1. Ni4GeSi3 (Pm), neutral Si vacancy (next to 6 Ni and 2 Si), 32-atom cell, from the pure elements: r2SCAN+rVV10 (remark: doubtful: it includes the strain energy of another functional's geometry) formation energy 2.21 eV
2. B2NP (No. 160), neutral boron-on-phosphorus antisite defect (B_P), vs. pure elements, 28 atoms/cell: DFT (LDA) formation energy 0.69 eV
3. Sn2TiSSe5 (No. 156), neutral sulfur-on-selenium antisite defect (S_Se) (site 4 of 5), vs. pure elements, 36 atoms/cell: PBE+D3(BJ) formation energy -0.36 eV
4. In6AsSb5 (P3m1), neutral Sb-on-In antisite (site 6 of 6), 36-atom cell, from the pure elements: DFT (LDA) (remark: doubtful: it includes the strain energy of another functional's geometry) formation energy 1.39 eV
5. Co2RuTa (No. 123), neutral cobalt vacancy (V_Co), vs. pure elements, 32 atoms/cell: DFT-r2SCAN formation energy 2.06 eV
6. CoFeSi4 (No. 166), neutral iron vacancy (V_Fe), vs. pure elements, 24 atoms/cell: DFT-r2SCAN (remark: doubtful: it includes the strain energy of another functional's geometry) formation energy 0.98 eV
7. ZnAg3 (No. 221), neutral silver vacancy (V_Ag), 32-atom simulation cell, Ag-rich chemical potentials: MACE-MPA-0 (machine-learned potential) formation energy 0.71 eV
8. beta-Sn3N4, neutral lithium interstitial defect (Li_i), 28-atom simulation cell, N-rich chemical potentials: PBE+D3 (remark: doubtful: it includes the strain energy of another functional's geometry) formation energy -1.40 eV
9. WTiS2Te2 (P-6m2), neutral Te-on-Ti antisite, 24-atom cell, from the pure elements: SevenNet-l3i5 (machine-learned potential) (remark: doubtful: it includes the strain energy of another functional's geometry) formation energy 4.90 eV
10. Pt3Te5Se (No. 146), neutral selenium-on-tellurium antisite defect (Se_Te) (site 1 of 3), vs. pure elements, 36 atoms/cell: MACE-MPA-0 (machine-learned potential) formation energy 0.17 eV
11. TiHf3Se8, neutral titanium-on-hafnium antisite defect (Ti_Hf) in a sheet, vs. pure elements, 36 atoms/cell: DFT-PBE formation energy 0.78 eV
12. Mg3PAs (No. 25), neutral magnesium vacancy (V_Mg) (site 1 of 3), vs. pure elements, 30 atoms/cell: DFT-PBEsol formation energy 2.49 eV
13. delta′-NbN (No. 194), neutral niobium vacancy (V_Nb), 36-atom simulation cell, Nb-rich chemical potentials: PET-MAD-S 1.6 (machine-learned potential) formation energy 1.81 eV
14. In2GeSiO7 (No. 8), neutral lithium interstitial defect (Li_i), vs. pure elements, 33 atoms/cell: DFT-PBE (remark: doubtful: it includes the strain energy of another functional's geometry) formation energy -0.45 eV
15. Ti2N2O (Cmc21), neutral N vacancy, 30-atom cell, from the pure elements: DFT-PBE formation energy 3.81 eV
16. MgCdZn2S4 (P3m1), neutral S vacancy (next to 1 Cd and 3 Zn), 32-atom cell, from the pure elements: DFT-PBE formation energy 3.12 eV
17. Ga2SrH2 (No. 164), neutral gallium vacancy (V_Ga), vs. pure elements, 30 atoms/cell: PET-MAD-S 1.6 (machine-learned potential) formation energy 2.26 eV
18. Ge3Si3N8 (R3), neutral Ge vacancy, 28-atom cell, from the pure elements: DFT-PBE (remark: doubtful: it includes the strain energy of another functional's geometry) formation energy 7.29 eV
19. Ca2SrF6 (No. 139), neutral fluorine vacancy (V_F) (10-fold site), vs. pure elements, 36 atoms/cell: SevenNet-0 (machine-learned potential) formation energy 6.07 eV
20. TiHf3C4 (No. 65), neutral hafnium vacancy (V_Hf) (site 1 of 2), vs. pure elements, 32 atoms/cell: SevenNet-l3i5 (machine-learned potential) formation energy 8.16 eV
21. AlFe2BiO6 (No. 146), neutral bismuth vacancy (V_Bi), vs. pure elements, 40 atoms/cell: AM05 (remark: doubtful: it includes the strain energy of another functional's geometry) formation energy 2.47 eV
22. diamond cubic Si (Fd-3m), neutral Si vacancy, 32-atom cell, from the pure elements: PBE+D2 (remark: doubtful: it includes the strain energy of another functional's geometry) formation energy 3.98 eV; vs expt.: Si (diamond, Fd-3m): vacancy formation energy = 3.85 eV
23. trigonal Te, neutral monovacancy (V_Te), vs. pure elements, 27 atoms/cell: PBE+D3 (remark: doubtful: the k-mesh, or the interpolation on it, may be too coarse) formation energy 0.81 eV; vs expt.: Te (P3121): vacancy formation energy = 0.8 eV (single crystal, approximate, from quenched-in acceptor concentration attributed to vacancies, quenching)
24. Al5GaP3As3 (No. 156), neutral gallium-on-aluminum antisite defect (Ga_Al) (site 3 of 5), vs. pure elements, 48 atoms/cell: DFT-PBEsol formation energy 0.28 eV
25. Ga2AlPAs2 (Pm), neutral P-on-Al antisite (next to 1 As and 3 P), 24-atom cell, from the pure elements: DFT-r2SCAN (remark: doubtful: it includes the strain energy of another functional's geometry) formation energy 3.28 eV
26. NbMoS2Se2 (P-6m2), neutral Nb vacancy, 24-atom cell, from the pure elements: DFT (LDA) (remark: doubtful: it includes the strain energy of another functional's geometry) formation energy 6.03 eV
27. HgCd2S2Se (No. 156), neutral cadmium-on-mercury antisite defect (Cd_Hg), vs. pure elements, 24 atoms/cell: DFT-PBE formation energy -0.94 eV
28. SnGeO4 (No. 65), neutral lithium interstitial defect (Li_i), vs. pure elements, 24 atoms/cell: PET-OMAD-S+D3(BJ) (machine-learned potential) formation energy -0.88 eV
29. TiHfO4 (No. 26), neutral native hafnium interstitial (Hf_i), vs. pure elements, 24 atoms/cell: SevenNet-l3i5 (machine-learned potential) formation energy 0.67 eV
30. Zn2MgO3 (No. 156), neutral oxygen vacancy (V_O) (site 2 of 6), vs. pure elements, 36 atoms/cell: MACE-MPA-0 (machine-learned potential) formation energy 4.86 eV
31. thiospinel Cr2FeS4, neutral iron vacancy (V_Fe), vs. pure elements, 28 atoms/cell: MACE-MPA-0 (machine-learned potential) formation energy 0.07 eV
32. InGaAsSb (Pmm2), neutral Sb-on-In antisite, 32-atom cell, from the pure elements: PET-OMat-S+D3(BJ) (machine-learned potential) formation energy 1.35 eV